We ran r²SCAN on an argon interstitial defect in orthorhombic molybdenum mononitride (MoN) in Pnma (most stable site, Ar takes a site of N and pushes that atom out, Ar next to 6 Mo and 9 N, host N displaced off the lattice sites) and found that its energy quantum of the softest of the three localised argon vibrations with the host held fixed is 35 meV, its second-lowest of the three local vibrational mode energies of Ar (host atoms fixed) is 35 meV and its highest of the three localised-mode energies of argon (frozen host) is 37 meV.